Simulation summary

hydroxylated monoclinic HfO2(001) with a bridging OH coverage of 7.6 per nm², in which 0.9 OH per nm² have been replaced by F, in-plane supercell area: 1.05 nm2 by r²SCAN+rVV10 → ΔV_vac relative to the unmodified surface, referenced to the bulk-like potential in the slab interior 0.16 eV
gaseous B(GeH3)Cl2⁺, doublet, cation of: dichloro(germyl)borane by ωB97X-D3(BJ) → ZPE correction 0.794 eV, lowest harmonic frequency 31 cm^-1, highest normal-mode frequency (harmonic) 2278 cm^-1
cluster of 6 Sb atoms on α-cristobalite SiO2(101) with 4.9 surface F per nm², before reaction with the surface by PBEsol (remark: the same calculation in r2SCAN+rVV10 missed its lab check; the flat form isn't level) → energy of the heaped or upright form less the flat-lying form -2.00 eV
perovskite (SrTiO3)_4 cell with 1 O missing and Na occupying 2 of the Sr positions, stress-free monoclinic cell (Cm), most stable ordering examined, a ≤ b ≤ c in pseudocubic notation, constant-strain values for one domain at 0 K by PBEsol (remark: the same calculation in r2SCAN+rVV10 missed its lab check; omits the quantum motion that keeps real SrTiO3 non-polar) → smallest principal component of the static permittivity tensor 19.5, intermediate principal static relative permittivity 20.7, static dielectric constant εs (largest principal component) 44.9
Y in place of Zr at the 180° domain wall on (100) in polar orthorhombic (Pca21) ZrO2, with the tetragonal pattern reversed and the polar layers in register, charge -1, defect at (0, 0, 0) of the non-polar parent's cell, one defect per 51 Å² of wall by PBEsol on r²SCAN+rVV10 geometries (remark: not checked against measurements; uncorrected for its images' field, which can attract the wall) → defect-to-DW binding energy (positive means attraction) 0.088 eV, absolute difference in defect energy between the two domains 0.000 eV
zinc blende indium phosphide, H in an interstitial position (H_i), q = -1 by r2SCAN (remark: rough, as an atom is too loosely held to be harmonic) → spring constant along the H–In axis for each of the 2 nearest In atoms 0.0 eV/Å², H–In stretching force constant for the 3rd nearest In atom -0.8 eV/Å², k_stretch(H–In) for the 4th nearest In -0.7 eV/Å², H–P stretching force constant for the nearest P atom 1.3 eV/Å², k_stretch(H–P) for the 2nd–5th closest P atoms to H 1.1 eV/Å², k_stretch(H–P) for the 6th nearest P 0.7 eV/Å²
c-silicon, vacancy (V_Si), M_tot = 1 μ_B at q = +1, M_tot = 0 μ_B at q = 0 by r2SCAN (remark: the spin is unsure; a lower electronic state was found; the carrier changes its orbital on the way; may be wrong, to judge by measurements; from an extrapolated curve; such barriers missed their lab check, and real ones can be far lower) → classical barrier for hole capture at charge state 0 (configuration-coordinate diagram) 0.05 eV, Marcus barrier for hole capture in charge state 0 0.05 eV
reaction of H3PO4 with Si(OSiH3)(OH)2–OH (model compound for SiO2) that cleaves the Si–O linkage in aqueous solution, 3 added explicit waters, c(etchant) = 1 mol/L, along the associative path by ωB97M-V/C-PCM//B3LYP-D4 (remark: this method missed its lab check) → overall free-energy barrier ΔG‡ (25 °C, largest climb from the reactants or any earlier minimum) 49.6 kJ mol⁻¹, log₁₀(k_TST/s⁻¹) per bond (25 °C, [etchant] = 1 M) 4.1